Simulation summary

adsorbate-free Ge(100) with buckled Ge-Ge dimers in a p(2×2) arrangement, surface Ge atom (bonded to 3 Ge, and to Cl of the adsorbate; 0.6 Å below the adsorbate-free surface's top heavy atom) beside intact adsorbed ZrCl4, at a coverage of 0.78/nm² / r2SCAN ΔSCF on r2SCAN+rVV10 geometries (remark: its lab check passed, but had no case like this; a 3p hole stands in for the 3d one) / E_B(Ge 3d5/2) (adsorbate-free surface E_vac = 0, calibrated to one experimental line) 34.26 eV / Ge 3d5/2 CLS relative to the substrate component 0.46 eV / Ge 3d5/2 initial-state shift vs. the substrate line 0.40 eV / Ge 3d5/2 core-level shift from the substrate line (final-state part only) 0.06 eV
bare Si0.5Ge0.5(100), with buckled dimers (p(2×2)), surface Ge atom (bonded to 3 Si, and to In of the adsorbate; 0.3 Å below the adsorbate-free surface's top heavy atom) beside reacted InMe3 (split into CH3In (on Ge and Si), CH3 (on Ge) and CH3 (on Si)), coverage 0.82 per nm² / r2SCAN ΔSCF on r2SCAN+rVV10 geometries (remark: its lab check passed, but had no case like this; one random arrangement of the alloy; a 3p hole stands in for the 3d one; other products may be lower) / E_B(Ge 3d5/2) (adsorbate-free surface E_vac = 0, calibrated to one experimental line) 33.63 eV / Ge 3d5/2 CLS relative to the substrate component -0.29 eV / Ge 3d5/2 initial-state shift vs. the substrate line -0.27 eV / Ge 3d5/2 core-level shift from the substrate line (final-state part only) -0.02 eV